Simulation summary

Compound & Space group & Functional & Average nearest-neighbor distance at the 6-coordinate Sb site [Å] \\
\hline
monoclinic Sb$_3$S$_4$ & C2/m, #12 & r2SCAN+rVV10 & 2.857 \\
monoclinic Ca$_2$CrSbO$_6$ & C2/m, #12 & r²SCAN & 1.977 \\
monoclinic BiSbSe$_3$ & P2$_1$/m, #11 & r²SCAN & 2.902 \\
monoclinic S1 Sb2 Se1 Te1 & C2/m & rev-vdW-DF2 & 2.909 \\